Computed values

| Crystal | Space group | Theory | σ_abs/V for a small spherical nanoparticle in water at λ = 400–700 nm [μm²/μm³] | σ_abs/V for a small spherical nanoparticle in water at λ = 700–1350 nm [μm²/μm³] |
|---|---|---|---|---|
| SrCa₂LaSe₄ | P2/m | r2SCAN+rVV10 | 2.4 | 20 |